Computed values

- tantalum disilicide (P6222), migration of the Pd interstitial: RPBE on r2SCAN geometries (remark: not checked against measurements) migration barrier (along [100]) 1.35 eV, migration barrier (in all three dimensions) 1.63 eV, solution energy at the highest saddle (against bulk Pd) 4.29 eV
- clean In0.5Ga0.5As(110) slab, O atom (bonded to Ru) of intact adsorbed RuO4, coverage 0.69 per nm²: r2SCAN ΔSCF on r2SCAN+rVV10 geometries (remark: not checked against measurements; the alloy is an ordered stand-in; a bond of the surface opens; less sure, as electrons probably drifted into a level that the hole pulls down) core-level O 1s binding-energy shift (relative to O bonded to Ru in gaseous RuO4) -3.32 eV, final-state (screening) part of the O 1s shift (relative to O bonded to Ru in gaseous RuO4) -2.84 eV
- GeAsSe (Pnna), interstitial P: DD-RSH-CAM (remark: the guest may have taken a host atom's site) distance from the P atom to its nearest neighbour, As (charge +1) 2.34 Å
- second transition state in the aqueous cleavage of the Ta-O bond of TaO(OH)2-OTaO(OH)2 (a cluster model of Ta2O5) by HO2⁻ (keeping its O-O bond), 3 further explicit waters, etchant at 1 mol/L, a path on which the metal first binds the new group; at this point: H transfer: B3LYP-D4/C-PCM Ta-O distance (bond to the leaving group) 1.976 Å, magnitude of the imaginary frequency 512 cm-1
- hexagonal lanthanum oxide, C incorporated on the O sublattice (C_{O}), net spin 2 μB at charge +2 and 1 μB at charge +1: HISS (remark: one charge is never the lowest (negative U); such values missed their lab check) relaxation energy (charge +2, from the geometry of charge +1) 1.09 eV, Huang Rhys factor (charge +2, from the geometry of charge +1) 36, effective phonon energy (charge +2, along the +2/+1 configuration coordinate) 26 meV, relaxation energy (charge +1, from the geometry of charge +2) 1.09 eV, Huang Rhys factor (charge +1, from the geometry of charge +2) 36, effective phonon energy (charge +1, along the +2/+1 configuration coordinate) 25 meV
- Al vacancy near the interface of SiO2 deposited on the polar faces of Al0.25Ga0.75N, 3.9 Å into the Al0.25Ga0.75N from interface 2, the N face, (000-1), of Al0.25Ga0.75N against SiO2, at a site bonded to 4 N: TASK (remark: one site in one model; a metastable level in HSE06; a broken-symmetry spin state; the same calculation in HSE06 missed its lab check) transition level above valence band of Al0.25Ga0.75N (+1/0) 0.13 eV
- InAlP2 (P-4m2) with 3.12% C substitution for P (6.8×10²⁰ cm⁻³), ordered alloy, periodic array of neutral dopants, at the undoped r2SCAN lattice, site symmetry mm2: r2SCAN (remark: not checked against measurements) mean nearest-neighbor distance of C 2.120 Å, shortest nearest-neighbor distance of C 2.004 Å, longest nearest-neighbor distance of C 2.236 Å, displacement of C from the lattice site 0.05 Å, mean nearest-neighbor distance of the replaced atom in the undoped host 2.463 Å
- zinc blende Al0.67Sc0.33N with Zn on 4.17% of the cation sites and Si on 4.17% of the cation sites, stress-free, one quasi-random Al28Sc16Si2Zn2N48 cell: r2SCAN (remark: the same calculation in HSE06 missed its lab check) calculated band gap (counting any defect levels) 2.62 eV
- amorphous GeSe2, one N2 molecule: transition-state theory on r2SCAN on r2SCAN+rVV10 geometries (remark: not checked against measurements; a learned potential made the glass; uncertain by an order of magnitude or more; a real film may be far more permeable; in some cells the top is approximate, as no saddle converged) log10 of the permeability in mol/(m s Pa) (dilute gas, 25 °C, median over 5 cells) -30.0, log10 of the permeability in mol/(m s Pa) (dilute gas, 200 °C, median over 5 cells) -24.3, log10 of the permeability in mol/(m s Pa) (dilute gas, 400 °C, median over 5 cells) -21.4
- a-InGaZnO (In:Ga:Zn = 1:3:2), Ga atom (neighbours O at 1.85, 1.87 and 1.87 Å; H at 1.61 Å; nearest metal Zn at 2.87 Å; 1.61 Å from the defect) at an O vacancy holding one H (charge +1; as H on metal; the missing O was bonded to 2 Ga and 2 Zn; nearest metals Zn at 1.7 Å, Ga at 1.9 Å, Ga at 2.3 Å, Zn at 2.4 Å and Ga at 3.4 Å): LAK ΔSCF on r2SCAN geometries (remark: not checked against measurements; a learned potential made the glass; without the cell's charged background, about 0.2 eV higher per unit of positive charge) core-level Ga 2p binding-energy shift (relative to its element's mean in the defect-free film) 0.22 eV
- wurtzite aluminum nitride, Sc incorporated on the Al sublattice adjacent to Hf incorporated on the Al sublattice (Sc_{Al}–Hf_{Al}), charge -1, spin 1, about Cs symmetry, nucleus: Al with 4 N at 1.87 to 1.92 Å, 4.63 Å from the atom with the most spin: PBEsol on HSE06 geometries net spin on the atom (in its Voronoi cell) 0.011 electrons
- formation of CH3COOH and SiH(OH)2(SiH3) from CH3C(O)OOH and SiH2(OH)(SiH3) in aqueous solution, undissociated molecules at 1 mol/L in pure water, no explicit solvent: r2SCAN-D4/SMD//B3LYP-D4 (remark: checked against only a few measurements) Gibbs energy of reaction at 25 °C -425.7 kJ/mol
- one Mg atom adsorbed on the (111) face of TiN terminated by NH in place of every atom of the next N plane: r2SCAN+rVV10 (remark: an idealized termination) distance to the nearest N atom (at the easiest hop's saddle) 2.08 Å, height above the clean surface's outermost atom (at the easiest hop's saddle) 0.49 Å, Bader charge (at the easiest hop's saddle) 0.98 e, magnitude of its Hirshfeld spin moment (at the easiest hop's saddle) 0.69 μB
- hydroxylated (-111) surface of monoclinic HfO2 with 2.3 terminal and 2.3 bridging OH groups per nm², C atom (in C7H12HfNO; bonded to H, 2 C and Hf; one of 5 alike) of the adsorbed product of the step O-Hf(C5H5)(NMe2)2* + H2O → O-Hf(C5H5)(NMe2)(OH)* + HNMe2 (earlier: HfCp(NMe2)3 binds at O-H and loses NMe2 as HNMe2), coverage 0.76 per nm²: r2SCAN ΔSCF on r2SCAN+rVV10 geometries (remark: not checked against measurements; the product may have lower forms) core-level C 1s binding-energy shift (relative to C bonded to H, 2 C and Hf in gaseous HfCp(NMe2)3) -0.04 eV
- non-crystalline In2O3, O atom (bonded to 3 In at 2.14 to 2.17 Å), defect-free, quenched sample 5: r2SCAN with semicore states (remark: such values missed their lab check; a learned potential made the glass; the sign means little, as η is near 1) quadrupole coupling C_Q of ¹⁷O 4.79 MHz
- W (Im-3m), randomly placed Cr atoms on W sites, 6.0 per 100 lattice sites: PBEsol shortest distance from Cr to the nearest Cr 2.69 Å, shortest distance from Cr to the nearest W 2.63 Å, shortest distance from W to the nearest W 2.64 Å
- antipolar orthorhombic (Pbca) HfO2 with uncompensated vacancies on 3.12% of the O sites, clamped to the polar phase's (001) plane at +2% biaxial strain, in its own lowest orientation, Hf32O62 cell: r2SCAN+rVV10 effective coordination number of Hf 6.6, mean bond length of Hf 2.144 Å, effective coordination number of O 3.4, mean bond length of O 2.143 Å
- bare (010)-oriented β-Ga2O3 surface, Br atom (bonded to 2 Ga of the surface) of reacted HBr (split into Br (on Ga) and H (on O)), coverage 0.73 per nm²: r2SCAN ΔSCF on r2SCAN+rVV10 geometries (remark: not checked against measurements; the surface is metastable, as it has a lower form; other products may be lower) core-level Br 3d5/2 binding-energy shift (relative to Br bonded to H in gaseous HBr) -1.62 eV, initial-state part of the Br 3d5/2 shift (relative to Br bonded to H in gaseous HBr) 0.77 eV, final-state (screening) part of the Br 3d5/2 shift (relative to Br bonded to H in gaseous HBr) -2.39 eV
- gaseous CoCp(PF3), name: (cyclopentadienyl)(trifluorophosphine)cobalt: ωB97M-V//ωB97X-D3(BJ) Co 3d share of the orbital emptied by vertical ionization 93 %, C 2p share of the orbital emptied by vertical ionization 4 %, root-mean-square radius of the orbital emptied by vertical ionization 0.9 Å
- amorphous In-Zn mixed oxide with a molar In-to-Zn ratio of 1:1, O atom (bonded to 2 In and 2 Zn; 3.53 Å from the defect) at an O vacancy with one H 3.6 Å away (charge -1; as H on metal; the missing O was bonded to 1 In and 3 Zn; the metals nearest to the vacant site are In at 2.0 Å, Zn at 2.1 Å, In at 2.4 Å, In at 2.6 Å and Zn at 3.1 Å): LAK on r2SCAN geometries (remark: such values missed their lab check; a learned potential made the glass; it may ionize in a larger cell; metals trap two of the electrons, and in HSE06 such forms are almost never as stable as charge +1) quadrupole coupling C_Q of ¹⁷O 2.05 MHz
- a (100) superlattice of rutile TiO2 and SnO2, 7 and 1 cation planes in turn, stress-free, space group P2/m, the ideal rutile cell's axes: LDA (remark: the same calculation in PBEsol on the r2SCAN+rVV10 structure missed its lab check; the rutile cell can't hold a distortion that may lower it) optical permittivity along a 6.80, optical permittivity along b 6.98, optical permittivity along c 8.25
- Ni(100) at zero adsorbate coverage, etch step CH3F(g) → CH3 (on 2 Ni) + F (on 2 Ni) (CH3F breaking its C-F bond), 0.96 nm² cell: RPBE//r2SCAN+rVV10 (remark: not checked against measurements) adsorption energy before reaction (negative if bound) 0.25 eV, reaction energy (from the separated reactants to the product) -0.50 eV
- unpassivated GaSb(110) surface, etch step CH3Cl(g) → CH3 (on 1 Sb) + Cl (on 1 Ga) (CH3Cl breaking its C-Cl bond), 1.58 nm² cell: r2SCAN+rVV10 (remark: its k-points omit Γ, so the gap may be too wide) highest occupied level of the slab (before the step, relative to vacuum) -5.12 eV, lowest unoccupied level of the slab (before the step, relative to vacuum) -3.79 eV
- nickel monoaluminide (Pm-3m), randomly distributed substitutional F on Ni sites, 6.1 per 100 lattice sites, or 12% of the Ni sites: r2SCAN on PBEsol geometries (remark: many defects may have changed form on relaxing) density of states at the Fermi level 0.35 states/(eV atom)